First-principles data

PBEsol on rescaled r²SCAN geometries predicts that the Co_Cu–Co_Cu defect pair in Cu (Fm3̄m, cubic) (108-site supercell, r = 4.38 Å, lattice-site spacing 4.37 Å, 2 shared neighbours of the host, ↑↑ moments) (remark: the same calculation in r2SCAN missed its lab check on indium's pairs in Cu and Ag) has a pair binding energy (positive when binding is favorable) of -0.015 eV.